First-principles data

DFT (r2SCAN) gives Zr<sub>4</sub>VCr<sub>3</sub>Ge<sub>4</sub> (No. 12) (remark: doubtful: the cell and its end members may not have kept one structure) an energy of mixing from ZrVGe and ZrCrGe in the I4/mmm structure of -121.0 meV/atom.